Simulation summary

At the DFT (r2SCAN) level, a free-standing 2.22 nm thick (111) film of Ir in Fm-3m (10 atomic layers, 300 K, current along [1-21]) (remark: not checked against measurements) shows a ballistic conductance per unit width for a Fermi level shift of -0.2 eV of 48.4 G₀/nm, a ballistic conductance per unit width for a Fermi level shift of -0.1 eV of 48.2 G₀/nm, a ballistic conductance per unit width for a Fermi level shift of +0.1 eV of 49.1 G₀/nm and a ballistic conductance per unit width for a Fermi level shift of +0.2 eV of 46.7 G₀/nm.